initially clean a-InGaZnO<sub>4</sub> carrying 6.0 HBr per square nanometre, recoil ejection of Br from the surface, Br knocked outward at 0° to the surface normal, no atom higher, 1 Br-Zn bond to the substrate, 1.16 nm² supercell at 0 K; r2SCAN molecular dynamics (remark: not checked against measurements; a learned potential made the glass); estimated outward translational energy of the desorbed Br atom after a recoil of 4.982 eV: 0.13 eV; estimated outward translational energy of the desorbed Br atom after a recoil of 5.901 eV: 1.28 eV
aminated monoclinic HfO2(001), with 3.8 bridging NH2 and 3.8 bridging OH per nm², then modified (NH2 replaced by Br: 0.9 per nm²), recoil ejection of Br from the surface, outward normal impulse on the bromine atom, bound to 1 surface hafnium atom and recessed 0.19 Å from the highest atom, 1.06 nm² simulation cell at 0 K; r2SCAN molecular dynamics (remark: not checked against measurements); estimated outward translational energy of the desorbed Br atom after a recoil of 6.237 eV: 0.42 eV; estimated outward translational energy of the desorbed Br atom after a recoil of 7.352 eV: 1.56 eV